We ran r2SCAN on Sr2PtGe3 (Fmmm) and found that its field gradient Vzz (Pt) is 29.8 ×10²¹ V/m² and its field gradient's asymmetry (Pt) is 0.03. When AlPtEr (Pnma, orthorhombic) is calculated with r2SCAN, the field gradient Vzz (Pt) is 33.5 ×10²¹ V/m² and the field gradient's asymmetry (Pt) is 0.53. We ran r2SCAN on Ga2AuMg3YGd2 (Amm2, orthorhombic) and found that its field gradient Vzz (Au) is 4.61 ×10²¹ V/m², its field gradient's asymmetry (Au) is 0.16, its quadrupole coupling size (Au) is 60.9 MHz and its highest NQR line (Au) is 30.6 MHz. When HgIn2NpBr6 (R3) is calculated with r2SCAN+U, the field gradient Vzz (Hg) is -1.75 ×10²¹ V/m², the field gradient's asymmetry (Hg) is 0.00, the quadrupole coupling size (Hg) is 16.4 MHz and the highest NQR line (Hg) is 8.20 MHz.